r2SCAN with spin–orbit coupling predicts that thallium silver molybdenum oxide (Tl3AgMo2O8) (No. 164) has a r2SCAN band gap with spin-orbit coupling of 3.28 eV.
r2SCAN+U gives scandium chromium oxide (Sc3CrO6) (No. 148) an ab-plane effective electron mass of 4.5 m0 and an electron mass parallel to the c-axis of 2.9 m0.
r2SCAN meta-GGA gives Pt6Ba2GeB (No. 166) a plasma frequency ωp of 3.15 eV, an rms electron group velocity at EF of 5.77 ×10⁵ m/s, a ρ0λ product of 30.3 ×10⁻¹⁶ Ω m², a ħω_p,min of 1.69 eV, a max. plasma freq. of 3.66 eV and a best-axis ρλ of 22.4 ×10⁻¹⁶ Ω m².
r2SCAN meta-GGA predicts that intermetallic Au2AgGa (No. 123) has a DOS at the Fermi level (SOC included) of 0.30 per eV per atom.
r2SCAN meta-GGA predicts that Y8P4Se3 (No. 12) has a real part of the dielectric function at 633 nm of 0.95 and an imaginary part of the dielectric function at 633 nm of 3.9.
HSE06 hybrid DFT gives thallium manganese iron chloride (TlMnFeCl5) (No. 2) a calculated band gap of 3.48 eV.
r2SCAN meta-GGA predicts that rubidium lithium neptunium oxide (Rb4LiNp3O12) (No. 229) has a density-of-states mass of conduction electrons of 23 m0, an effective DOS Nc (T = 300 K) of 2.8e+21 cm^-3, a gap to the next-higher conduction band in the same spin channel of 0.47 eV, a density of states effective mass of holes of 26 m0, an effective valence band density of states (300 K) of 3.3e+21 cm^-3 and an E(VB) − E(VB−1) in the spin channel of the valence-band maximum of 0.67 eV.
r2SCAN+rVV10 gives lead cadmium iodide (PbCdI4) (No. 12) an I 5p-band center vs. VBM (occupied states) of -1.74 eV.
r2SCAN+rVV10 predicts that CsRb(NH2)2 (Pm) has a 1s orbital population per H atom (occupied states) of 0.5 and a H 1s-band center vs. VBM (occupied states) of -5.65 eV.
r2SCAN+rVV10 shifted to the HSE06 gap predicts that C16H17NO2S (P21) has a refractive index n at 3° from [100] (λ = 589 nm) of 1.65, a refractive index along the b axis at 589 nm of 1.78 and a refractive index at 589 nm nearly normal to the ab plane of 1.89.
r2SCAN meta-GGA predicts that Na4PbO4 (P-1) has a C45 of 2.7 GPa, a C46 of 2.1 GPa and a C56 of 1.9 GPa.
r2SCAN+rVV10 gives C16H20Br4CdN6O8 (P-1) a hole effective mass mh* at 5° from [010] of 2.3 m0, a hole eff. mass (19° from [1−11]) of 6.2 m0 and a hole eff. mass (9° from [10−1]) of 31 m0.
r2SCAN shifted to the HSE06 gap gives MnIn2PuO8 (Cmmm) a refractive index along the a axis at 589 nm of 2.69, a refractive index along the b axis at 589 nm of 2.50 and a RI at 589 nm (along c) of 3.11.
r2SCAN meta-GGA gives Ti6BTe2 (No. 189) a d(log moment)/d(log volume) of 4.97 and a bulk modulus B of 126 GPa.
r2SCAN meta-GGA predicts that intermetallic Nb2Pt9Ag (No. 123) has an interband contribution to ε2 at 0.5 eV of 31, an interband contribution to ε2 at 0.75 eV of 36, an interband contribution to ε2 at 1 eV of 53, an interband contribution to ε2 at 1.25 eV of 49, an interband contribution to ε2 at 1.5 eV of 44 and an interband contribution to ε2 at 2 eV of 36.
r2SCAN shifted to the HSE06 gap predicts that Tl3Ag(SeO4)2 (P-3m1) has an ordinary-ray index of refraction at a wavelength of 589 nm of 2.02 and a RI at 589 nm (along c) of 2.08.